AlCl* on Ru(0001) by rev-vdW-DF2 -> adsorption-induced change in zero-point energy 0.04 eV, net Bader charge of the adsorbate 0.92 e, work-function difference between the surface with and without the adsorbate, one adsorbate per 1.02 nm² 0.33 eV, highest unscaled harmonic adsorbate frequency ω_max 558 cm⁻¹
Al-terminated Al3Ta(110) slab carrying adsorbed Al(CH3CH(CH2)CH3)F2 by rev-vdW-DF2 -> adsorption-induced change in zero-point energy -0.01 eV, net Bader charge of the adsorbate -0.92 e, work-function difference between the surface with and without the adsorbate, one adsorbate per 1.4 nm² 0.00 eV, highest unscaled harmonic adsorbate frequency ω_max 2999 cm⁻¹
HMe-amd adsorbed on Sc/Si-terminated ScSi(010) (axes c < a < b), HMe-amd: N,N'-dimethylacetamidine by rev-vdW-DF2 (remark: the program warned about an electronic state) -> adsorption-induced change in zero-point energy -0.01 eV, net Bader charge of the adsorbate -1.11 e, work-function difference between the surface with and without the adsorbate, one adsorbate per 1.16 nm² 0.07 eV, highest unscaled harmonic adsorbate frequency ω_max 3311 cm⁻¹
SiClF3 on Si-terminated RhSi(011) in the MnP structure, indexed with b < a < c by rev-vdW-DF2 -> adsorption-induced change in zero-point energy 0.02 eV, net Bader charge of the adsorbate -0.06 e, work-function difference between the surface with and without the adsorbate, one adsorbate per 1.58 nm² 0.01 eV, highest unscaled harmonic adsorbate frequency ω_max 959 cm⁻¹
SiF3CH3* on W(110) by rev-vdW-DF2 -> adsorption-induced change in zero-point energy 0 eV, net Bader charge of the adsorbate -0.09 e, work-function difference between the surface with and without the adsorbate, one adsorbate per 1.14 nm² -0.35 eV, highest unscaled harmonic adsorbate frequency ω_max 3036 cm⁻¹
adsorbed SiH3OC(CH3)(CHC(CH3)(O)) on Pt(111) by rev-vdW-DF2 (remark: a lower, chelated state may have been missed) -> adsorption-induced change in zero-point energy -0.07 eV, net Bader charge of the adsorbate 0.24 e, work-function difference between the surface with and without the adsorbate, one adsorbate per 1.29 nm² -1.51 eV, highest unscaled harmonic adsorbate frequency ω_max 3057 cm⁻¹
CH3OH* on Si-terminated PtSi(011) (setting with b < a < c) by rev-vdW-DF2 -> adsorption-induced change in zero-point energy 0.06 eV, net Bader charge of the adsorbate -0.04 e, work-function difference between the surface with and without the adsorbate, one adsorbate per 1.58 nm² -0.71 eV, highest unscaled harmonic adsorbate frequency ω_max 3429 cm⁻¹
C2H2* on Mo(110) by rev-vdW-DF2 -> adsorption-induced change in zero-point energy 0.06 eV, net Bader charge of the adsorbate -1.15 e, work-function difference between the surface with and without the adsorbate, one adsorbate per 1.12 nm² -0.27 eV, highest unscaled harmonic adsorbate frequency ω_max 2944 cm⁻¹
MoO2I on Si-terminated h-MoSi2(10-11) by rev-vdW-DF2 -> adsorption-induced change in zero-point energy 0.04 eV, net Bader charge of the adsorbate -1.77 e, work-function difference between the surface with and without the adsorbate, one adsorbate per 1.07 nm² 0.04 eV, highest unscaled harmonic adsorbate frequency ω_max 620 cm⁻¹
BH3* on Rh(111) by rev-vdW-DF2 -> adsorption-induced change in zero-point energy 0.01 eV, net Bader charge of the adsorbate -0.06 e, work-function difference between the surface with and without the adsorbate, one adsorbate per 1.01 nm² -0.18 eV, highest unscaled harmonic adsorbate frequency ω_max 1828 cm⁻¹
CH3C(CH3)O/C54-TiSi2(131) (Si/Ti-terminated, axis convention a < b < c) by rev-vdW-DF2 -> adsorption-induced change in zero-point energy 0.05 eV, net Bader charge of the adsorbate -1.04 e, work-function difference between the surface with and without the adsorbate, one adsorbate per 1.11 nm² -0.07 eV, highest unscaled harmonic adsorbate frequency ω_max 3011 cm⁻¹
AlH(CH3)I on Al-terminated gamma-TiAl(110) by rev-vdW-DF2 (remark: some starts fell apart, so it may be short-lived) -> adsorption-induced change in zero-point energy 0.03 eV, net Bader charge of the adsorbate -0.99 e, work-function difference between the surface with and without the adsorbate, one adsorbate per 1.37 nm² 0.31 eV, highest unscaled harmonic adsorbate frequency ω_max 3009 cm⁻¹
SiCl3N(CH3)2 on the Ni/Si-terminated (111) surface of NiSi by rev-vdW-DF2 -> adsorption-induced change in zero-point energy 0.04 eV, net Bader charge of the adsorbate 0.00 e, work-function difference between the surface with and without the adsorbate, one adsorbate per 1.16 nm² -0.90 eV, highest unscaled harmonic adsorbate frequency ω_max 3039 cm⁻¹
Zn(Me-amd)(C2H5) adsorbed on Ir(111), Me-amd: N,N'-dimethylacetamidinate by rev-vdW-DF2 -> adsorption-induced change in zero-point energy 0.04 eV, net Bader charge of the adsorbate -0.12 e, work-function difference between the surface with and without the adsorbate, one adsorbate per 1.03 nm² -1.29 eV, highest unscaled harmonic adsorbate frequency ω_max 3033 cm⁻¹
Al(acac)I2 adsorbed on Al-terminated θ-CuAl2(001), acac: acetylacetonate by rev-vdW-DF2 (remark: an adsorbate has partly split) -> adsorption-induced change in zero-point energy -0.03 eV, net Bader charge of the adsorbate -2.17 e, work-function difference between the surface with and without the adsorbate, one adsorbate per 1.83 nm² 0.34 eV, highest unscaled harmonic adsorbate frequency ω_max 3060 cm⁻¹
CH3Cl* on Si-terminated NiSi2(111) by rev-vdW-DF2 -> adsorption-induced change in zero-point energy 0.02 eV, net Bader charge of the adsorbate 0.00 e, work-function difference between the surface with and without the adsorbate, one adsorbate per 1.15 nm² -0.29 eV, highest unscaled harmonic adsorbate frequency ω_max 3080 cm⁻¹